{"compound": "Bi3InBa", "space_group": "Pmn21, #31", "method": "r2SCAN+rVV10", "E_f [eV/atom]": -0.40}
{"compound": "Bi2AcCs3Se6", "space_group": "C2/m, #12", "method": "r2SCAN+rVV10", "E_f [eV/atom]": -1.31}
{"compound": "Tb3Se4", "space_group": "I-43d, #220", "method": "r2SCAN", "E_f [eV/atom]": -2.08}
{"compound": "MgS", "space_group": "R3m, #160", "method": "r2SCAN", "E_f [eV/atom]": -1.65, "experiment": "MgS (niningerite, Fm-3m): formation enthalpy = -348 kJ/mol (298.15 K)"}